Crystal; Symmetry; System; Theory; Distance from the Mn atom to its nearest neighbour, O (charge -2) [Å]; Displacement of the Mn atom from the lattice site (charge -2) [Å]
alpha-quartz GeO₂; P3₁21; Mn-for-Ge substitution; HSE06 hybrid DFT; 2.00; 0.20